Simulation summary

Crystal  Space group  Functional  Remark  Harmonic free energy of formation at 200 °C (from solid V and Cl2 gas at 1 bar) [eV/atom]  Harmonic free energy of formation at 300 °C (from solid V and Cl2 gas at 1 bar) [eV/atom]  Harmonic free energy of formation at 400 °C (from solid V and Cl2 gas at 1 bar) [eV/atom]
VCl4  P21/c  optB88-vdW//rev-vdW-DF2  not checked against measurements; open d shells are described poorly without a U  -1.099  -1.045  -0.992